DFT results

r2SCAN+rVV10 gives the (001) surface of K3BAs2 (space group C2/c, monoclinic) (outermost layer K, subsurface As, from the bulk band edges) an ionisation energy of 2.46 eV.
DFT (r2SCAN) gives the (001) surface of La3Ta2N5S2 (space group I4/mmm, tetragonal) (outermost layer S, subsurface La, from the bulk band edges) an ionisation energy of 5.31 eV.
DFT (r2SCAN) gives the (01-1) surface of Ba(PF6)F (space group P-1, triclinic) (outermost layer F, subsurface F, F and P, from the bulk band edges) an ionisation energy of 9.62 eV.
hybrid DFT (HSE06) gives the (100) surface of ZnBeSe2 (space group Pmc21, orthorhombic) (outermost layer ZnSe, subsurface BeSe, from the bulk band edges) an ionisation energy of 6.02 eV.